Calculated properties

Q: What does r2SCAN give for triclinic Fe2As2N3Br3 (P1) (remark: doubtful)?
A: The CBM effective mass is 0.51 mₑ.

Task: estimate the r2SCAN result for Hg2GaAlCl4 (Cm).
Answer: CBM effective mass 0.60 mₑ

Task: estimate the OFR2 result for monoclinic ordered MgCu2Si0.5Ge0.5S3Se (Cm) (at a pressure of 15 GPa).
Answer: CBM effective mass 0.38 mₑ

Task: estimate the PBEsol result for YGe3O6H3 (R3m).
Answer: CBM effective mass 0.78 mₑ